First-principles data

Calculations on a layer stack of Si3N4 on the (111) surface of silicon (the stack's interface 2) with r2SCAN (remark: one small model of the interface; the same calculation in HSE06 missed its lab check) yield a valence band offset (VBM of Si less that of amorphous Si3N4) of 0.97 eV and a conduction band offset (CBM of amorphous Si3N4 less that of Si) of 1.83 eV. Calculations on substitutional C on the O site in magnesium monoxide (Fm-3m, cubic) (q = +4, C relaxed off-site to a vacancy–interstitial-like geometry, no electron–phonon scattering, defect density 1e20 cm⁻³) with HSE06 (partly with r²SCAN force constants) + T-matrix and Boltzmann transport (remark: the same calculation in r2SCAN missed its lab check on dopants that give free carriers; the defect's scattering is probably a little low) yield a mean phonon-defect scattering rate from the force-constant change alone (2 THz) of 13 ns⁻¹, a mean phonon-defect scattering rate from the force-constant change alone (3 THz) of 58 ns⁻¹, a mean phonon-defect scattering rate from the force-constant change alone (4 THz) of 250 ns⁻¹, a mean phonon-defect scattering rate from the force-constant change alone (6 THz) of 250 ns⁻¹, a mean phonon-defect scattering rate from the force-constant change alone (8 THz) of 320 ns⁻¹ and a mean phonon-defect scattering rate from the force-constant change alone (12 THz) of 340 ns⁻¹. Calculations on the reaction cyclo[C(C(CH3)2)CHCHC(CH2)CHCH]* → cyclo[C(C(CH2)(CH3))CHCHC(CH2)CHCH]* + H* on Ru(0001) with r²SCAN+rVV10//rev-vdW-DF2 (remark: not checked against measurements) yield a reaction energy (each species adsorbed separately) of -0.58 eV. Calculations on Ga and La co-doped wurtzite AlN (12.5% and 12.5% of cation sites, respectively) (relaxed lattice parameters and positions (zero stress), one Al36Ga6La6N48 SQS, no configurational averaging) with HSE06 (remark: this method missed its lab check) yield a calculated band gap (counting any defect levels) of 3.60 eV. With r2SCAN, we obtain for the fcc Rh(111) / 1 atomic plane of bcc W(110) / fcc Rh(111) junction (stacking sequence from the bottom, 6:5:6 surface-cell match, coherency strain at most 2.6%, relative azimuthal rotation of close-packed rows between neighbours 19° then 19°, twin relationship between the leads) (remark: an idealized interface; a layer is distorted or partly rebuilt) a net Bader charge per area of the lower Rh of -4.5 e/nm², a net Bader charge per area of the W of 9.0 e/nm² and a net Bader charge per area of the upper Rh of -4.5 e/nm². Calculations on an Cu atom dissolved interstitially in amorphous TeO2 (midgap Fermi level) with r2SCAN (remark: not checked against measurements; a learned potential made the glass) yield a most stable charge state of 1 e. Calculations on a Ga atom (bonded to 4 O; 3.31 Å from the defect) at an O vacancy holding one H (charge -1; as H on metal; the missing O was bonded to 3 Ga; nearest metals Ga at 1.9 Å, Ga at 1.9 Å, Ga at 2.3 Å, Zn at 3.2 Å and Ga at 3.3 Å) in amorphous Ga-Zn-O with Ga:Zn = 2:1 with r2SCAN (remark: not checked against measurements; a learned potential made the glass; metals trap two of the electrons, and in HSE06 such forms are almost never as stable as charge +1; without the cell's charged background, about 0.2 eV higher per unit of positive charge; with the core hole its sign may differ) yield an initial-state Ga 1s binding-energy shift (relative to its element's mean in the defect-free film) of -0.10 eV and an initial-state Ga 1s binding-energy shift (relative to the same atom without the defect) of 0.15 eV. Calculations on an Ru atom dissolved interstitially in amorphous TiO2 (+4 charge state, average over supercells) with DD-PBE0 on r²SCAN geometries (remark: not checked against measurements; a learned potential made the glass; a lower path may be missing) yield a barrier to migrate 10 Å from its lowest site of 3.21 eV. With PBEsol on HSE06 geometries, we obtain for a vacancy of O next to a vacancy of Si in Si2N2O (Cmc21) (charge 0, spin 1, about C1 symmetry, nucleus: N with 2 Si at 1.65 to 1.66 Å, 3.04 Å from the atom with the most spin) (remark: the ground state is unsure) an isotropic ¹⁴N hyperfine coupling a of 29.2 MHz, an axial ¹⁴N hyperfine coupling b (A∥ = a + 2b) of 6.36 MHz, a quadrupole coupling eQVzz/h of ¹⁴N of -2.16 MHz and a net spin on the atom (in its Voronoi cell) of 0.295 electrons. Calculations on a Cl atom (in ClMoO2; bonded to Mo) of the adsorbed product of the step O-H* + MoO2Cl2 → O-MoO2Cl* + HCl on (10-10) surface of AlN with one OH group bound to each outermost aluminum atom and one hydrogen atom to each outermost nitrogen atom (coverage = 1.08/nm2) with PBEsol ΔSCF on r²SCAN+rVV10 geometries (remark: its lab check passed, but had no case like this; the surface is metastable, as it has a lower form; the product may have lower forms) yield a core-level Cl 2p3/2 binding energy (from the vacuum level of the adsorbate-free surface, calibrated to one measured line) of 203.91 eV. Calculations on an O atom (bonded to 3 In and 1 Ga at 1.85 to 2.43 Å) in amorphous In-Ga-O with In:Ga = 1:1 (no defects, quench #4) with LAK on r²SCAN geometries (remark: such values missed their lab check; a learned potential made the glass) yield a quadrupole coupling C_Q of ¹⁷O of -2.85 MHz. With r²SCAN+rVV10, we obtain for lanthanum-doped Hf0.5Zr0.5O2 in the polar Pca2_1 phase, La on 6.25% of cation sites with compensating V_O on 1.56% of O sites (relaxed lattice parameters and positions (zero stress), one Hf15Zr15La2O63 SQS, no configurational averaging) a mean Born effective charge of La of 4.30 e, a mean Born effective charge of Hf of 5.23 e, a mean Born effective charge of Zr of 5.29 e and a mean Born effective charge of O of -2.64 e. With DLPNO-CCSD(T)/CBS//B3LYP-D4 plus ωB97M-V/SMD solvation, we obtain for the aqueous-phase reaction of water with SiH2(OSiH3)–OSiH3 (hydrogen silsesquioxane cluster model) that breaks the Si–O bond (3 additional explicit water molecules, pure water, associative mechanism) (remark: this method missed its lab check; in ωB97M-V/SMD it lies below a neighboring minimum, so is no barrier from that side) a Gibbs energy of the third transition state relative to the separated reactants (Si-O breaks and H transfer, 25 °C) of 79.0 kJ/mol. With HSE06 on r²SCAN geometries, we obtain for an O atom (bonded to 2 Ga and 1 Zn; 3.34 Å from the defect) at an O vacancy holding one H (charge -1; as H on metal; the missing O was bonded to 3 In and 1 Ga; nearest metals Ga at 2.3 Å, In at 2.3 Å, In at 2.4 Å, In at 2.5 Å and Zn at 3.1 Å) in amorphous InGaZnO_x (In/Ga/Zn molar ratio 1/2/1) (remark: such values missed their lab check; a learned potential made the glass; it may ionize in a larger cell; metals trap two of the electrons, and in HSE06 such forms are almost never as stable as charge +1; includes a lasting rearrangement of the glass) a quadrupole coupling C_Q of ¹⁷O of 5.53 MHz. With r²SCAN+rVV10, we obtain for a free-standing α-Al2O3(0001) slab (corundum, R-3c) with 8 cation layers (indexed with a = 4.8 Å, b = 4.8 Å, c = 13.0 Å, coverage of 1 HF per 20 Å² on each surface) (remark: not checked against measurements) a mean bond length of F bound to 1 cation (at the surface) of 1.64 Å, a mean Bader charge of F bound to 1 cation (at the surface) of -0.85 e, a mean bond length of O bound to 3 cations (at the surface) of 1.80 Å, a mean Bader charge of O bound to 3 cations (at the surface) of -1.65 e, a mean bond length of OH bound to 3 cations (at the surface) of 1.94 Å and a mean Bader charge of OH bound to 3 cations (at the surface) of -0.86 e. Calculations on a layer of adsorbed Al(CH3) on aluminum-terminated Al3Ti (110) (simulation cell of 1.4 nm² in the surface plane) with rev-vdW-DF2 (remark: not checked against measurements) yield a mean formation energy per adsorbate (0.7 per nm², against Al(s), CH4(g) and H2(g)) of 0.01 eV, a mean formation energy per adsorbate (2.9 per nm², against Al(s), CH4(g) and H2(g)) of 0.10 eV, a mean formation energy per adsorbate (4.3 per nm², against Al(s), CH4(g) and H2(g)) of 0.13 eV, a mean formation energy per adsorbate (5.7 per nm², against Al(s), CH4(g) and H2(g)) of 0.13 eV, a mean formation energy per adsorbate (8.6 per nm², against Al(s), CH4(g) and H2(g)) of 0.23 eV and a mean formation energy per adsorbate (10.0 per nm², against Al(s), CH4(g) and H2(g)) of 0.41 eV. With r2SCAN, we obtain for an O atom (bonded to 3 In at 2.03 to 2.11 Å) in In2O3 with an amorphous structure (no defects, quench #3) (remark: such values missed their lab check; a learned potential made the glass) a quadrupole coupling C_Q of ¹⁷O of 5.58 MHz and a field-gradient asymmetry η of 0.22. Calculations on an In atom (bonded to 5 O; to 6 O without the defect; 3.66 Å from the defect) at interstitial H (charge -1; as a hydroxyl; nearest metals Zn at 2.5 Å, In at 2.5 Å, In at 2.6 Å, Zn at 2.6 Å and In at 3.6 Å) in amorphous InGaZnO4 of low density (5.24 g/cm³) with HSE06 on r²SCAN geometries (remark: such values missed their lab check, which had only other elements; a learned potential made the glass; metals trap two of the electrons, and in HSE06 such forms are almost never as stable as charge +1; includes a lasting rearrangement of the glass) yield a quadrupole coupling C_Q of ¹¹⁵In of 228 MHz. With PBEsol (partly with r²SCAN force constants) + T-matrix and Boltzmann transport, we obtain for a substitutional H atom in diamond cubic elemental silicon (1E20 defects/cm3 of charge +1, H shifted off its lattice site (interstitial-like, adjacent vacancy), no phonon scattering by carriers, single-mode RTA, 300 K) (remark: the same calculation in r2SCAN missed its lab check on dopants that give free carriers; from a small supercell, whose images affect the defect strongly; rough, as an atom is too loosely held to be harmonic; sensitive to a small gap between the defect's levels) a phonon frequency (below which 50% of the heat is carried) of 3.7 THz and a phonon mean free path (below which 50% of the heat is carried) of 28 nm. Calculations on Si diffusion by exchange with a vacancy in scandium trialuminide (Pm-3m, cubic) (on the Al sublattice, in a pair with one Al vacancy) with optB86b-vdW on r²SCAN geometries (remark: not checked against measurements) yield a solute-vacancy binding energy (positive if they attract) of 0.18 eV. With PBE0-D3(BJ)/SMD//B3LYP-D4, we obtain for the reaction of H3PO4 with Si(OH)(OSiH3)(NHSiH3)2 in aqueous solution to form SiH3(NH2) and Si(OH)(OSiH3)(NHSiH3)(OP(O)(OH)2) (1 M undissociated species in pure water, implicit solvent only) (remark: checked against only a few measurements) a Gibbs energy of reaction at 25 °C of -29.1 kJ/mol. Calculations on a 6-atom Rh cluster on bare cubic TaN(100), distorted with PBEsol (remark: a soft, vacancy-free slab, unlike the real crystal; the same calculation in r2SCAN+rVV10 missed its lab check; reactions weren't searched for, so a lower one may exist) yield an energy of a form that breaks surface bonds, relative to the lowest intact form of -0.51 eV. With HSE06, we obtain for the N interstitial adjacent to the N interstitial in 4H-carborundum (4H polytype, charge +1, spin 1/2, about C1 symmetry, nucleus: C with 2 N at 1.39 to 1.43 Å and 3 Si at 1.90 to 2.24 Å, 1.43 Å from the atom with the most spin) (remark: this charge is never the stable one) a principal ¹³C hyperfine value (smallest in size) of 30.8 MHz, a principal ¹³C hyperfine value (middle in size) of -31.0 MHz, a principal ¹³C hyperfine value (largest in size) of -32.6 MHz and a core-polarization part of the isotropic ¹³C hyperfine coupling of -21.3 MHz. Calculations on the Ti interstitial in β-trisilicon tetranitride (P6_3/m, hexagonal) (minimum-energy configuration at every charge state) with r2SCAN (remark: the supercell may bias an open shell's anisotropy; not checked against measurements) yield a slope of the formation energy with tensile biaxial strain in the (001) plane (charge +1, Fermi level at the valence band top) of -79 meV/% and a slope of the formation energy with tensile strain under uniaxial stress along [100] (charge +1, Fermi level at the valence band top) of -23 meV/%.